First-principles data

HfSeS (P21/m) by HSE06 => calculated electronic band gap 1.43 eV